Simulation summary

Ga2PAs (Cm), +4.5% biaxial strain in the (001) plane by PBE => longest distance from As to its first shell of neighbours 2.558 Å, strain normal to the (001) plane -2.846 %
MnCoNi<sub>2</sub> (Pmmm), -0.8% biaxial strain parallel to (001) by PBEsol (remark: not the ground state) => volume 10.7 Å³/atom
SnGeO3 (C2/m), +0.75% biaxial strain in the (001) plane by r²SCAN+D3(BJ) => lattice constant a 14.13 Å, lattice constant b 2.995 Å, lattice constant c 7.521 Å, density 5.800 g/cm³, mean distance to the nearest neighbour 1.927 Å, shortest distance from Sn to its first shell of neighbours 2.100 Å
GeBi2Sb2I2 (R-3m) by rev-vdW-DF2 => density 6.987 g/cm³, mean distance to the nearest neighbour 3.105 Å, lattice constant a 4.374 Å, lattice constant c 42.51 Å, mean distance from the Sb site to its 6 nearest neighbours 3.042 Å
NbWAl<sub>6</sub> (P4/mmm), pressurized to 4 GPa by r²SCAN => volume 14.9 Å³/atom
IrRh (P-3m1), lattice fixed to that of IrPt by PBEsol => mean distance to the nearest neighbour 2.729 Å, mean distance from the Rh site to its 12 nearest neighbours 2.747 Å
VW<sub>4</sub>Si<sub>10</sub> (I4/mmm), +2% equibiaxial strain in (100), other strain components zero by PBE => density of states within about 0.4 eV of the Fermi level 0.229 states/eV per atom, energy relative to the unstrained cell 16.34 meV/atom, mean in-plane stress, positive in tension 9.309 GPa
BiSbS<sub>3</sub> (Pmc2<sub>1</sub>) by PBE => density 5.349 g/cm³, mean distance to the nearest neighbour 2.591 Å, lattice constant a 3.948 Å, lattice constant b 11.17 Å, lattice constant c 12.02 Å, mean distance from the S site to its first shell of neighbours 2.785 Å